DFT results

With DFT (LDA), we obtain for SrCuGe (space group P63/mmc) (+1.6% biaxial strain in the (11-20) plane, other dimensions held) an electronic DOS in a window of about ±0.2 eV centered on the Fermi energy of 0.775 states/eV per atom, an energy difference ΔE with respect to the unstrained lattice of 4.455 meV/atom and an average in-plane stress (tensile positive) of 2.063 GPa.

With SCAN+rVV10, we obtain for Tl<sub>4</sub>GeBi<sub>2</sub>S (space group I-42m) an electronic DOS in a window of about ±0.2 eV centered on the Fermi energy of 0.176 states/eV per atom.

With DFT (LDA), we obtain for HfZrSnTe6 (space group P3m1) an electronic DOS in a window of about ±0.2 eV centered on the Fermi energy of 0.369 states/eV per atom.

With DFT-PBEsol, we obtain for Ta<sub>2</sub>MoIr (space group P4/mmm) an electronic DOS in a window of about ±0.2 eV centered on the Fermi energy of 0.619 states/eV per atom, an average Fermi velocity of 4.740 10⁵ m/s, a Voigt–Reuss–Hill shear modulus of 93.48 GPa, a polycrystalline Young's modulus (Hill) of 251.4 GPa, a C11 of 373.1 GPa and a C12 of 239.3 GPa.